Simulation summary

Task: estimate the PBEsol + Landauer transport result for the Σ3 (110) twist grain boundary in rock-salt TaC (remark: the same calculation in r2SCAN missed its lab check on pure metals' clean boundaries).
Answer: specific resistance 1.47 fΩ m², mean electron reflection probability 61.2 % and Landauer conductance per area 0.4166 ×10¹⁵ S/m²

Task: estimate the r²SCAN + Landauer transport result for the hcp Ti (31-41) twin boundary (remark: this method missed its lab check; may depend on the cell's size).
Answer: specific resistance 3.37 fΩ m², mean electron reflection probability 67.0 % and Landauer conductance per area 0.1990 ×10¹⁵ S/m²

Q: What does r²SCAN + Landauer transport give for the W-W contact between bcc (001) faces with interfacial O at 8.3 at/nm² (sequence from the lowest layer up, close-packed atomic rows parallel to each other) (remark: this method missed its lab check on sharp joins of pure metals; an idealized interface; it has moments that may be an artifact; a lower structure may exist)?
A: The specific resistance is 1.32 fΩ m², the mean electron reflection probability is 54.0 % and the Landauer conductance per area is 0.4076 ×10¹⁵ S/m².

Task: estimate the LAK + Landauer transport result for the hcp Hf (32-52) twin boundary (remark: the same calculation in r2SCAN missed its lab check; a lower structure may exist; may depend on the cell's size).
Answer: specific resistance 2.66 fΩ m², mean electron reflection probability 57.5 % and Landauer conductance per area 0.2163 ×10¹⁵ S/m²

Q: What does r²SCAN + Landauer transport give for the bcc Mo(110) / I4/mmm Al4Ca(100) junction (bottom layer named first, 21:3 surface-cell coincidence, residual strain ≤ 0.8%, close-packed rows at 9° to those of the preceding crystal) (remark: this method missed its lab check on sharp joins of pure metals; an idealized interface)?
A: The specific resistance is 2.76 fΩ m², the mean electron reflection probability (incident from the lower Mo) is 80.2 %, the mean electron reflection probability (incident from the upper Al4Ca) is 47.7 % and the Landauer conductance per area is 0.2318 ×10¹⁵ S/m².

Q: What does LAK + Landauer transport give for the (21-34) twin boundary in hcp Os (remark: the same calculation in r2SCAN missed its lab check)?
A: The specific resistance is 0.945 fΩ m², the mean electron reflection probability is 56.7 % and the Landauer conductance per area is 0.6002 ×10¹⁵ S/m².

Task: estimate the r²SCAN + Landauer transport result for the hcp Ru(0001)/TiN(001)/hcp Ru(0001) sandwich with 2 atomic layers of rock-salt TiN (stack listed bottom to top, 16:11:16 surface unit cells, maximum strain 2.1%, twist between close-packed rows of successive crystals 4° then 4°) (remark: this method missed its lab check on sharp joins of pure metals; an idealized interface).
Answer: specific resistance 1.70 fΩ m², mean electron reflection probability 74.1 % and Landauer conductance per area 0.4370 ×10¹⁵ S/m²

Q: What does LAK + Landauer transport give for the Ru(0001)/PtSi(010) contact with hcp Ru below and MnP-type PtSi above (bottom layer named first, 16:3 surface-cell coincidence, residual strain ≤ 2.5%, close-packed rows at 8° to those of the preceding crystal) (remark: the same calculation in r2SCAN missed its lab check on sharp joins of pure metals; an idealized interface; a lower structure may exist)?
A: The specific resistance is 2.34 fΩ m², the mean electron reflection probability (incident from the lower Ru) is 84.6 %, the mean electron reflection probability (incident from the upper PtSi) is 37.5 % and the Landauer conductance per area is 0.2607 ×10¹⁵ S/m².

Q: What does r²SCAN + Landauer transport give for the asymmetric 21.8° grain boundary (1 -5 3)/(1 -17 5) (Σ21) in L12 Al3Sc (remark: this method missed its lab check on pure metals' clean boundaries)?
A: The specific resistance is 1.65 fΩ m², the mean electron reflection probability (incident from the (1 -5 3) grain) is 48.2 %, the mean electron reflection probability (incident from the (1 -17 5) grain) is 48.8 % and the Landauer conductance per area is 0.2945 ×10¹⁵ S/m².

Task: estimate the PBEsol+SOC + Landauer transport result for the bcc Mo(110) / Ta-terminated CuAl2-type Ta2Si(110) junction (listed from the bottom up, matched at 10:3 surface cells, strained by up to 2%, each crystal's close-packed rows turned from the last one's by 1°) (remark: the same calculation in r2SCAN missed its lab check on sharp joins of pure metals; an idealized interface).
Answer: specific resistance 4.38 fΩ m², mean electron reflection probability (incident from the lower Mo) 87.6 %, mean electron reflection probability (incident from the upper Ta2Si) 44.6 % and Landauer conductance per area 0.1509 ×10¹⁵ S/m²

Task: estimate the LAK + Landauer transport result for the fcc Au(111) / bcc Mo(110) junction (listed bottom to top, 14:15 surface-cell match, strain ≤ 1%, close-packed rows parallel) (remark: the same calculation in r2SCAN missed its lab check; an idealized interface).
Answer: specific resistance 1.95 fΩ m², mean electron reflection probability (incident from the lower Au) 60.8 %, mean electron reflection probability (incident from the upper Mo) 69.8 % and Landauer conductance per area 0.3348 ×10¹⁵ S/m²

Q: What does r²SCAN + Landauer transport give for the Σ19 (116)[1-10] symmetric tilt grain boundary in bcc Mo (remark: this method missed its lab check)?
A: The specific resistance is 0.856 fΩ m², the mean electron reflection probability is 51.4 % and the Landauer conductance per area is 0.6013 ×10¹⁵ S/m².

Q: What does LAK + Landauer transport give for the Σ41 (540)[001] symmetric tilt grain boundary in fcc Al (remark: the same calculation in r2SCAN missed its lab check)?
A: The specific resistance is 0.304 fΩ m², the mean electron reflection probability is 29.0 % and the Landauer conductance per area is 0.9520 ×10¹⁵ S/m².

Q: What does r²SCAN + Landauer transport give for the Lu-rich antiphase boundary on (1 0 1) with displacement vector 1/2[1 -1 0] in L12 Al3Lu (remark: this method missed its lab check on pure metals' clean boundaries)?
A: The specific resistance is 1.39 fΩ m², the mean electron reflection probability is 44.3 % and the Landauer conductance per area is 0.3175 ×10¹⁵ S/m².

Q: What does PBEsol + Landauer transport give for the bcc-Mo(110)/7-monolayer bcc-Ta(110)/bcc-Mo(110) stack (stack given from the bottom up, maximum strain 3.1%, parallel close-packed rows) (remark: the same calculation in r2SCAN missed its lab check on sharp joins of pure metals; an idealized interface)?
A: The specific resistance is 0.740 fΩ m², the mean electron reflection probability is 46.4 % and the Landauer conductance per area is 0.6266 ×10¹⁵ S/m².

Task: estimate the PBEsol+SOC + Landauer transport result for the Σ11 (332)[1-10] symmetric tilt grain boundary in CsCl-type IrAl (remark: the same calculation in r2SCAN missed its lab check on pure metals' clean boundaries; may not be converged).
Answer: specific resistance 12.1 fΩ m², mean electron reflection probability 78.8 % and Landauer conductance per area 0.06509 ×10¹⁵ S/m²

Q: What does LAK + Landauer transport give for the fcc Cu(110) / fcc Rh(110) junction (listed from the bottom up, matched at 9:8 surface cells, strained by up to 0.1%, each crystal's close-packed rows turned from the last one's by 19°) (remark: the same calculation in r2SCAN missed its lab check; an idealized interface)?
A: The specific resistance is 0.663 fΩ m², the mean electron reflection probability (incident from the lower Cu) is 34.4 %, the mean electron reflection probability (incident from the upper Rh) is 67.3 % and the Landauer conductance per area is 0.7677 ×10¹⁵ S/m².

Q: What does LAK + Landauer transport give for the Al-rich (1 1 1) antiphase boundary with displacement vector 1/2[1 -1 1] in CsCl-type OsAl (remark: the same calculation in r2SCAN missed its lab check on pure metals' clean boundaries)?
A: The specific resistance is 1.42 fΩ m², the mean electron reflection probability is 65.8 % and the Landauer conductance per area is 0.4645 ×10¹⁵ S/m².

Task: estimate the LAK + Landauer transport result for the Σ33 (441)[1-10] symmetric tilt grain boundary in CsCl-type RuAl (remark: the same calculation in r2SCAN missed its lab check on pure metals' clean boundaries).
Answer: specific resistance 0.856 fΩ m², mean electron reflection probability 53.9 % and Landauer conductance per area 0.6302 ×10¹⁵ S/m²

Task: estimate the LAK + Landauer transport result for the Σ21 (4-21)[11-2] symmetric tilt grain boundary in fluorite NiSi2 (remark: the same calculation in r2SCAN missed its lab check on pure metals' clean boundaries).
Answer: specific resistance 3.79 fΩ m², mean electron reflection probability 66.5 % and Landauer conductance per area 0.1753 ×10¹⁵ S/m²

Task: estimate the r²SCAN + Landauer transport result for the asymmetric 53° grain boundary (12 -10 -2 3)/(-4 -6 10 13) in hcp Ru (remark: this method missed its lab check).
Answer: specific resistance 0.787 fΩ m², mean electron reflection probability (incident from the (12 -10 -2 3) grain) 51.9 %, mean electron reflection probability (incident from the (-4 -6 10 13) grain) 59.1 % and Landauer conductance per area 0.7053 ×10¹⁵ S/m²

Q: What does LAK + Landauer transport give for the bcc Mo(110) / D022 Al3Nb(112) junction (listed bottom to top, 12:3 surface-cell match, strain ≤ 0.7%, close-packed rows parallel) (remark: the same calculation in r2SCAN missed its lab check on sharp joins of pure metals; an idealized interface; sensitive to the cell, as the crystal has few channels)?
A: The specific resistance is 9.64 fΩ m², the mean electron reflection probability (incident from the lower Mo) is 94.1 %, the mean electron reflection probability (incident from the upper Al3Nb) is 33.6 % and the Landauer conductance per area is 0.06620 ×10¹⁵ S/m².

Q: What does PBEsol + Landauer transport give for the fcc Cu(111) / 1 atomic plane of bcc W(110) / fcc Cu(111) junction (bottom-up layer order, 9:7:9 surface meshes in the common cell, largest strain 1.7%, in-plane misorientation of close-packed rows 7° between layers 1 and 2 and 7° between layers 2 and 3, crystal axes of the two leads aligned) (remark: the same calculation in r2SCAN missed its lab check on sharp joins of pure metals; an idealized interface)?
A: The specific resistance is 0.736 fΩ m², the mean electron reflection probability is 45.0 % and the Landauer conductance per area is 0.6117 ×10¹⁵ S/m².

Q: What does r²SCAN + Landauer transport give for the bcc Mo(110) / Hf-terminated CuAl2-type Hf2Si(110) junction (listed bottom to top, 10:3 surface-cell match, strain ≤ 1%, close-packed rows parallel) (remark: this method missed its lab check on sharp joins of pure metals; an idealized interface; it has moments that may be an artifact; a lower structure may exist)?
A: The specific resistance is 4.73 fΩ m², the mean electron reflection probability (incident from the lower Mo) is 87.3 %, the mean electron reflection probability (incident from the upper Hf2Si) is 48.6 % and the Landauer conductance per area is 0.1436 ×10¹⁵ S/m².